Calculated properties

- orthorhombic CdP2, neutral phosphorus self-interstitial, 24-atom cell: mBJ (remark: doubtful) net spin magnetic moment per cell 0.333 μB, maximum site-projected spin moment 0.087 μB